Computed values

CsVAs2O7 (C2, monoclinic) | r2SCAN meta-GGA | net spin moment 0.2 μB/atom
MnAuF6 (R-3, rhombohedral) | DFT (PBEsol) | net spin moment 0.2 μB/atom
Ti2NiF9 (P-3m1) | DFT (PBEsol) (remark: doubtful) | net spin moment 0.2 μB/atom
B2 MnNi | MGGAC | net spin moment 2.4 μB/atom
FePd3 (I4/mmm) | mBEEF | net spin moment 1.0 μB/atom; vs observed: FePd3 (Cu3Au type (L1_2), Pm-3m): saturation moment per atom 0.975 μB
FePtNi4 (Cmmm), +4.5% biaxial strain in the (100) plane | r2SCAN meta-GGA | net spin moment 1.1 μB/atom
Fe (Fm-3m) | DFT-LDA | net spin moment 0.1 μB/atom; vs observed: Fe (Im-3m): saturation moment per atom 2.2 μB (bulk)
CePd2Al3In5 (Cm, monoclinic), (100) plane strained biaxially by -3% | DFT (PBEsol) | net spin moment 0.1 μB/atom
Ta2MnPd9 (I4/mmm), +2.4% uniaxial strain along [100] | r2SCAN+rVV10 (remark: not the ground state) | net spin moment 0.4 μB/atom
Co2RhAl (P4/mmm, tetragonal) | rev-vdW-DF2 | net spin moment 0.8 μB/atom
C12H10CuN12 (P-1, triclinic) | r2SCAN+D4 | net spin moment 0.0 μB/atom
NaGdRuH6 (F-43m, cubic) | PBEsol+U+SOC | net spin moment 0.8 μB/atom
Mn2Pd3Ag4Au2 (C2/m, monoclinic), FM state | AM05 | net spin moment 0.8 μB/atom
UAuC2 (P4/nmm, tetragonal) | HSE06 hybrid DFT | net spin moment 0.6 μB/atom
YMn3Ga9 (C2/m, monoclinic), in the YMn3Al9 lattice | HSE06 hybrid DFT | net spin moment 0.7 μB/atom
CmSe2 (P4/nmm, tetragonal) | HISS | net spin moment 2.3 μB/atom
Cr3Co (Pm-3n, cubic), -1.6% [001] uniaxial strain | HSEsol | net spin moment 0.7 μB/atom
FePt5 (P4/mmm, tetragonal) | r2SCAN+SOC | net spin moment 0.7 μB/atom
TaCo (Pm-3m, cubic), -3% biaxial (001) strain at constant perpendicular cell length | DFT (PBEsol) (remark: not the ground state) | net spin moment 0.0 μB/atom
Sc4CoZnAlGa (R3m) | MVS | net spin moment 0.1 μB/atom
V2CrRh9 (P4/mmm, tetragonal) | DFT (PBEsol) | net spin moment 0.1 μB/atom
CoGa2O6 (Pnnm, orthorhombic), in the IrGa2O6 lattice | HSE06 hybrid DFT | net spin moment 0.3 μB/atom
LaYMnRh2 (Pmmm, orthorhombic) | optPBE-vdW | net spin moment 0.8 μB/atom
Ag3Ni3Al (R3m, rhombohedral), in the Ag3Cu3Al lattice | DFT (PBEsol) | net spin moment 0.0 μB/atom
Cr2ZrTiN4 (C2/m, monoclinic), collinear up-up-down state | r2SCAN meta-GGA | net spin moment 0.0 μB/atom
ScMnPd2 (P4/mmm, tetragonal) | MS1 | net spin moment 1.0 μB/atom
Mn5P3 (I4/mcm) | DFT (PBEsol) | net spin moment 0.9 μB/atom
HfFe4Al8 (I4/mmm, tetragonal) | DFT (PBEsol) | net spin moment 0.4 μB/atom
manganese selenide (MnSe) (P6_3/mmc, hexagonal), 90° spiral magnetic order | r2SCAN meta-GGA (remark: doubtful: it relaxed to a cell whose proportions differ from the given one's by over 8%) | net spin moment 0.0 μB/atom
CrCoPt2 (P4/mmm, tetragonal), (001) plane strained biaxially by +3% | r2SCAN meta-GGA | net spin moment 1.4 μB/atom
Pd4Co5 (I4/mmm), spins ferromagnetic | DFT (PBEsol) | net spin moment 1.2 μB/atom
Hf2VSe4Te2 (P3m1, trigonal), in the Mo2VSe4Te2 lattice | rev-vdW-DF2 | net spin moment 0.1 μB/atom